Computed values

TiMnIrSi (F-43m, cubic); r2SCAN; average energy of the polar longitudinal-optic modes 50 meV